First-principles data

SrMgGe in Pnma, Bi substituting for Ge, 1 in 8 | optB86b-vdW (remark: doubtful: it includes the strain energy of another functional's geometry) | substitution energy 0.08 eV
W3MoS5Te3 in P3m1, Nb substituting for W (site 1 of 3), 1 in 9 | rVV10 | substitution energy -1.07 eV
LaY2In9 in P4/mmm, no. 123, lead-on-indium substitution (Pb_In) (site 3 of 4), sublattice concentration 1/18 | DFT (LDA) (remark: doubtful: it includes the strain energy of another functional's geometry) | substitution energy 0.26 eV
Sn4PtS8Se2 in P3m1, no. 156, bismuth-on-selenium substitution (Bi_Se) (next to 3 Pt), sublattice concentration 1/6 | SCAN+rVV10 (remark: doubtful: it includes the strain energy of another functional's geometry) | substitution energy 1.19 eV
tetragonal SrTiO3 in I4/mcm, As substituting for O (6-fold site), 1 in 24 | r2SCAN+D3(BJ) (remark: doubtful: it includes the strain energy of another functional's geometry) | substitution energy 9.18 eV
SrPd3Si in C2/m, no. 12, silver-on-palladium substitution (Ag_Pd) (12-fold site), sublattice concentration 1/18 | PET-MAD-S 1.6 (machine-learned potential) (remark: doubtful: it relaxed to a cell whose proportions differ from the given one's by over 8%) | substitution energy 0.90 eV
SrMgZnGa2 in I-4m2, no. 119, germanium-on-gallium substitution (Ge_Ga), sublattice concentration 1/10 | MACE-MPA-0 (machine-learned potential) | substitution energy -0.30 eV
MgWRh2 in P4/mmm, Ta substituting for W, 1 in 8 | N12 (remark: doubtful: it includes the strain energy of another functional's geometry) | substitution energy -0.84 eV